When ordered Sc0.5In0.25Al0.25N (Cmmm) is calculated with DFT (r2SCAN), the volume is 11 Å³/atom.
We ran DFT (PBEsol) on B3P2Sb (Imm2) and found that its volume is 13 Å³/atom.